compound, space group, system, method, computed Eg [eV]
C7H7NO2S4, P21/c, at 3 GPa, HSE06+D3, 2.1